Computed values

Crystal, Symmetry, Method, Result
Ba₂SbO₂SBr, "P2₁/m, No. 11", r2SCAN+rVV10 shifted to the HSE06 gap, refractive index in the long-wavelength limit 2.04; electronic contribution to the dielectric constant 4.15; refractive index at 589 nm 2.10; Δn(λ → ∞) 0.178; birefringence at 589 nm 0.213; Abbe number Vd 21
LaAu₈Ga₄, "I4/mmm, No. 139", r2SCAN meta-GGA, average atomic basin volume of lanthanum from Bader analysis 20.4 Å³; average atomic basin volume of gold from Bader analysis 20.5 Å³; average atomic basin volume of gallium from Bader analysis 13.0 Å³
Y₂Pd₆P, "Fm3̄m, No. 225", r2SCAN meta-GGA, R(450 nm) 53 %; R(550 nm) 43 %; R(633 nm) 32 %; R(650 nm) 31 %
K4ThSe4, C2/m, r2SCAN+rVV10, Th–Se nearest-neighbor distance 2.89 angstrom; K–Se nearest-neighbor distance 3.16 angstrom
MgZnGe₂O₆, "C2/c, No. 15", r2SCAN meta-GGA, volume per atom 11.1 A^3/atom
Mn₂FeCoP₂, "Pmc2₁, No. 26", r2SCAN meta-GGA, magnetic moment per atom 0.00 μB per atom
AgSbSO2F6, P21/c, r2SCAN meta-GGA, elastic constant C44 9.5 GPa; elastic constant C55 4.5 GPa; elastic constant C66 -0.1 GPa; elastic constant C15 0.7 GPa; elastic constant C25 0.1 GPa; elastic constant C35 0.1 GPa
C₈H₆Br₂O₄, "P2₁/c, No. 14", r2SCAN+SOC, spin splitting of the valence band 0.00 meV; valence-band spin-splitting coefficient α 0.00 eV Å; conduction-band spin splitting 0.00 meV; spin-splitting strength α in the conduction band 0.00 eV Å